Computed values

Q: What does LAK ΔSCF on r²SCAN geometries give for the O atom (of those within 4 Å) whose 1s level changes most at an O vacancy (charge +2) in amorphous InGaZnO4 (cooled at 270 K/ps) (remark: not checked against measurements; a learned potential made the glass; some sites aren't minima in HSE06; some sites include a lasting rearrangement of the glass)?
A: The scatter (1σ) of the core-level O 1s binding-energy shift (over 32 sites) is 0.58 eV.

Task: estimate the transition-state theory on rev-vdW-DF2//r²SCAN+rVV10 result for the reaction O-[C5H15N2Si]* + MoCl5 → O-MoCl4* + [C5H15N2Si]Cl at a full inhibitor layer of tris(dimethylamino)(methyl)silane (bound by SiMe(NMe2)3 + H* → SiC5H15N2* + C2H7N; 1.4 per nm²) on amorphous SiO2 with 4.1 OH per nm² (1.45 nm² cell, gas at 10 Pa) (remark: not checked against measurements; one patch of a glass that a learned potential made; the adsorbed precursor is ionized, so this holds only at about one per cell; the slab has a lower form; with estimated vibrations).
Answer: log10 of the rate constant of the reaction from the adsorbed state in s⁻¹ (400 °C) -2.7